Computed values

* Co4Ni3 (P63/m), (0001) surface, 7.9 Å film: r2SCAN meta-GGA total magnetic moment per atom 1.4 μ_B/atom
* rocksalt plutonium antimonide(001), 12.3 Å film: r2SCAN meta-GGA DOS within ~0.2 eV of EF 1.390 states/eV per atom, spin polarization near the Fermi level 96.79 %, maximum local spin moment 5.115 Bohr magnetons
* Pb3ZnLa5 (P6_3/mcm): SevenNet-0 (machine-learned potential) heat of formation -0.6 eV/atom
* YbPdIr (Imma): r2SCAN-L (remark: doubtful: the cell and its end members may not have kept one structure) mixing enthalpy with respect to Fd-3m YbIr2 and Fd-3m YbPd2 33.16 meV atom⁻¹
* Re3SnS4Te4 (R3m), As substituting for S (next to 3 Re), 1 in 16: rev-vdW-DF2 DOS within ~0.4 eV of EF 0.426 states/eV per atom
* RuCeSiH (P4/nmm), neutral Ce vacancy, 32-atom cell: r2SCAN meta-GGA DOS within ~0.4 eV of EF 0.836 states/eV per atom, spin polarization near the Fermi level 54.45 %, total magnetic moment per cell 4.52 Bohr magnetons, maximum local spin moment 0.747 Bohr magnetons
* SnCd2GeAs4(100) (I-4), 12.0 Å film: HSE06 hybrid DFT ionization potential (IP) 5.0 eV
* Ga5AlCu4Sc2 (Cmmm): GGA-PBEsol atomic volume 15 A^3/atom
* BaCa3Rh8In4 (R-3m): r2SCAN meta-GGA DOS within ~0.4 eV of EF 0.714 states/eV per atom, mixing enthalpy with respect to R-3m BaRh2In and R-3m CaRh2In 9.258 meV atom⁻¹
* AlHg2CuS4 (I-4): HSEsol effective mass of electrons 0.15 m_e
* Ga8TeSe5S2 (P3m1): HSE06+D3(BJ) computed widest gap in the density of states around EF 1.250 eV, computed energy gap between occupied and unoccupied states 1.250 eV
* AgZrHf (P4/nmm), substitutional Au impurity at the Ag site, 1 in 8: r2SCAN meta-GGA substitution energy -0.8 eV
* Ni2Nb3 (I4/mmm): r2SCAN meta-GGA DOS within ~0.2 eV of EF 0.874 states/eV per atom
* HgPb5Te6(010) (C2/m), 6.8 Å film: HISS computed bandgap 0.3 eV
* aluminium monotelluride (AlTe) (C2/m), nanosheet, 1 layer: vdW-DF-cx computed bandgap 2.0 eV
* stannous sulfide (SnS) (P4/nmm), (001) facet, 11.8 Å film: HSE06 hybrid DFT EA 3.2 eV; vs experimental value: SnS (Pnma): electron affinity 3.65 eV (single crystal, 300 K, XPS and IPES)
* Y2CI2 (P-3m1): r2SCAN+rVV10 effective mass of electrons 0.47 m_e
* NbTaCdO6 (Cm): MS-PBEl (remark: doubtful) effective mass of electrons 2.49 m_e
* RhZr2Mg(110) (P4mm), 4.6 Å film: r2SCAN meta-GGA (remark: doubtful) DOS within ~0.2 eV of EF 0.843 states/eV per atom
* Na2H4AlO4Cl (P4/nmm), N substituting for O, 1 in 16: HSE06 hybrid DFT computed energy gap between occupied and unoccupied states 3.583 eV, total magnetic moment per cell 1 Bohr magnetons, maximum local spin moment 0.595 Bohr magnetons
* Pt12WMo2 (I4/m): BEEF-vdW (remark: doubtful: it includes the strain energy of another functional's geometry) mixing enthalpy with respect to I4/m MoPt4 and I4/m WPt4 -0.277 meV atom⁻¹
* HgZn2S2Se (R3m): HSE06 hybrid DFT atomic volume 23 A^3/atom
* Ru2LaGeN(100) (Cmcm), 3.9 Å film: rev-vdW-DF2 work function 4.0 eV
* Hg2Cd3MgTe6 (P1), substitutional Zn impurity at the Hg site (site 1 of 2), 1 in 4: HSE06 hybrid DFT computed widest gap in the density of states around EF 1.143 eV, computed energy gap between occupied and unoccupied states 1.143 eV
* PdPt3Co4 (P4/mmm), substitutional Ga impurity at the Co site (next to 4 Co, 4 Pd and 4 Pt), 6.25% Ga: GGA-PBEsol DOS within ~0.4 eV of EF 1.171 states/eV per atom, spin polarization near the Fermi level -59.14 %, total magnetic moment per cell 33.34 Bohr magnetons, maximum local spin moment 1.919 Bohr magnetons
* Au12Pd3Mg (P4/mmm): vdW-DF3-opt2 DOS within ~0.4 eV of EF 0.332 states/eV per atom
* SnCs2BrI3(100) (Immm), 11.5 Å film: rMS-RPBEl computed direct band gap 1.385 eV
* BaPtAuAs2 (Cmme), Sr substituting for Ba, 1 in 6: r2SCAN+SOC DOS within ~0.4 eV of EF 0.290 states/eV per atom
* Y2MgN (P6_3/mmc), neutral Y on the Mg site, 32-atom cell, from the pure elements: PET-OMat-S (machine-learned potential) E_form 0.1 eV
* ZnNaSeH (R-3m), neutral Na vacancy (next to 6 Se), 32-atom cell, from the pure elements: SOGGA E_form 2.6 eV
* NbFeNiGa (F-43m), neutral Nb-on-Fe antisite, 32-atom cell: r2SCAN meta-GGA DOS within ~0.4 eV of EF 0.548 states/eV per atom, spin polarization near the Fermi level 11.06 %, total magnetic moment per cell 12.68 Bohr magnetons, maximum local spin moment 1.637 Bohr magnetons
* ZnAu (P2_13): HSE06 hybrid DFT (remark: doubtful) DOS within ~0.2 eV of EF 0.219 states/eV per atom